Calculated properties

With transition-state theory on RPBE//r²SCAN+rVV10, we obtain for the etch step (*Si)SiBr3 + HCl(g) → *SiH + SiBr3Cl(g) (HCl breaking the last Si-Si back bond) on Si(111), with one H on each top Si atom (1.15 nm² cell) (remark: r2SCAN+rVV10 missed its lab check on barriers) a log10 of the reaction rate per free site in s⁻¹ from the gas phase at 1 Torr and 25 °C of -35.9, a log10 of the reaction rate per free site in s⁻¹ from the gas phase at 1 Torr and 250 °C of -19.3 and a log10 of the reaction rate per free site in s⁻¹ from the gas phase at 1 Torr and 600 °C of -10.3.